Simulation summary

Calculations on N on B's site next to O on N's site in h-BN (P63/mmc) (at the measured lattice, charge +1, Cs symmetry) with DFT-PBEsol yield a mean separation of the defect's nitrogen atom from 2 neighbouring nitrogen atoms of 1.325 Å and a mean O–B distance (defect O to 2 B neighbours) of 1.387 Å.